Simulation summary

Q: What does r2SCAN meta-GGA give for Y₃ONS₂ in C2/m?
A: The modulus of rigidity is 52 GPa and the E-modulus is 131 GPa.

Task: estimate the r2SCAN meta-GGA result for Sm₃(BO₃)S₃ in P-1.
Answer: modulus of rigidity 48 GPa and E-modulus 123 GPa